Calculated properties

Crystal & Space group & Functional & Remark & Mixing energy relative to La3InN and Y3InN in the Pm-3m structure [meV per atom] \\
\hline
La2YInN & P4/mmm & rMS-RPBEl & doubtful: it includes the strain energy of another functional's geometry & 31.25 \\